Calculations on a surface Zn atom (bonded to 4 O, and to F of the adsorbate; 1.1 Å below the adsorbate-free surface's top heavy atom) beside intact adsorbed ClF3 on hydroxylated wurtzite ZnO(0001), with 5.6 bridging OH per nm² (coverage 0.92 per nm²) with PBEsol ΔSCF on r2SCAN+rVV10 geometries (remark: its lab check passed, but had no case like this; the slab has an unscreened polarization field; partly dissociated, with a bond stretched by over 18%; the slab's own field lowers the top's lines by roughly 0.2 eV against the substrate's; at best metastable, as a reacted form is lower; a bond of the surface opens) yield a ΔEB(Zn 2p3/2) relative to the substrate line of 0.17 eV.